CuSbS in Pnma by SOGGA (remark: doubtful: it includes the strain energy of another functional's geometry) → heat of formation -0.1 eV atom⁻¹
Ga2AlP3 in #156 by DFT-PBEsol → a 3.853 Å, c-axis length 18.86 Å
Y2FeAl5Ga in I4mm by DFT-r2SCAN (remark: doubtful) → magnetic moment 0.2 μB per atom
Fe6Co in #139, (101) face, thickness t = 8.3 Å by DFT-r2SCAN → density of states N(E) averaged over approximately EF ± 0.2 eV 0.547 states/eV per atom, spin polarisation in the vicinity of the Fermi level -50.14 %, maximum local spin moment 3.243 μB
In4AlN2As3 in #160 by DFT-r2SCAN → heat of formation -0.2 eV atom⁻¹
Hf2Co3NiSi4 in P-4m2 by DFT-r2SCAN → density of states N(E) averaged over approximately EF ± 0.4 eV 0.432 states/eV per atom, spin polarisation in the vicinity of the Fermi level 1.12 %, maximum local spin moment 0.908 μB
ZrTi5NbBi in #38 by DFT-r2SCAN → density of states N(E) averaged over approximately EF ± 0.4 eV 1.121 states/eV per atom, modulus of rigidity (Hill average) 40.36 GPa, Young's modulus E in the Hill approximation 107.9 GPa, ν_VRH 0.336, longitudinal wave speed cL in a polycrystal 4.838 km s⁻¹, vt (polycrystal) 2.402 km s⁻¹
silver(I) tellurite in #14, (001) face, thickness t = 7.2 Å by HSE12s → electron affinity 2.8 eV